Simulation summary

Formula, Symmetry, System, Method, Remark, net spin magnetization integrated over the cell [μB], Highest spin moment of any atom [μB]
monoclinic GeSi5N8, Pm, "neutral nitrogen-site vacancy (site 3 of 8), calculated in a cell of 28 atoms", RPBE+D3, doubtful, 0.499, 0.109
tetragonal ZnFe2O4 (zinc iron oxide), I41/amd, "neutral iron-on-zinc antisite, calculated in a cell of 28 atoms", GGA-PBE, "doubtful: the moment doesn't fit the electron count, so bands are partly filled on this k-mesh", 5.101, 3.815
rhombohedral Ga3AlS6 (gallium aluminum sulfide), R3, "tin substitutional on gallium (site 2 of 3), 1 out of 9", r²SCAN, "doubtful: the moment doesn't fit the electron count, so bands are partly filled on this k-mesh", 0.749, 0.165
hexagonal PbI2 (lead iodide), P63mc, "neutral iodine-site vacancy (site 3 of 4), calculated in a cell of 36 atoms", PBE+D3(BJ), "doubtful: the moment doesn't fit the electron count, so bands are partly filled on this k-mesh", 0.571, 0.059
hexagonal Cd3SeTe2, P63mc, "neutral cadmium-site vacancy (next to 4 Te), calculated in a cell of 36 atoms", PW91, "doubtful: the moment doesn't fit the electron count, so bands are partly filled on this k-mesh", 0.558, 0.050
low cristobalite (SiO2), -, "neutral fluorine interstitial, calculated in a cell of 24 atoms", PW91, -, 1, 0.265
trigonal LiScS2 (lithium scandium sulfide), P3m1, "neutral sulfur-site vacancy (site 1 of 6), calculated in a cell of 36 atoms", GGA-PBEsol, -, 0.000, 0.000
hexagonal LiBaP (lithium barium phosphide), P-62m, "selenium substitutional on phosphorus (next to 6 Ba and 3 Li), 16.7% Se-doped", GGA-PBE, doubtful, 0.375, 0.015
CuPt-ordered AlGaAs2, -, "neutral gallium-site vacancy, calculated in a cell of 28 atoms", r²SCAN, "doubtful: the moment doesn't fit the electron count, so bands are partly filled on this k-mesh", 1.15, 0.213
hexagonal WMo3Se8 (tungsten molybdenum selenide), P-6m2, "niobium substitutional on molybdenum (site 1 of 2), 1 out of 9", rev-vdW-DF2, doubtful, 0.231, 0.051
monoclinic HfZrGe2O8, C2, "neutral fluorine interstitial, calculated in a cell of 24 atoms", DFT-LDA, -, 1, 0.250
In2Ga3P3As2, Cm, "neutral P vacancy (next to 1 Ga and 3 In), 30-atom cell", DFT-LDA, doubtful, 0.000, 0.000
cubic MnS (manganese sulfide), Fm-3m, "chromium substitutional on manganese, 25% Cr-doped", HSEsol, not the ground state, 18.63, 4.469
wolframite-type ScTaO4, P2/c, "neutral tantalum-on-scandium antisite, calculated in a cell of 24 atoms", RPBE, -, 1.999, 0.898
t-LaNbO4, -, "neutral lanthanum-site vacancy, calculated in a cell of 24 atoms", GGA-PBEsol, -, 3, 0.386
K2Te, Fm-3m, "neutral K vacancy, 24-atom cell", r²SCAN, -, 1, 0.116